Simulation summary

BEEF-vdW gives ReW2MoSe8 in Imm2 a theoretical bandgap energy of 0.0 eV.
r2SCAN gives Ga₄Zn₃Sr₂Si in P4̄m2 (under biaxial strain of +0.8% in the (001) plane) (remark: doubtful) a N(E) within ~0.2 eV of EF of 0.263 states/eV per atom and an energy relative to the unstrained structure of 0.631 meV per atom.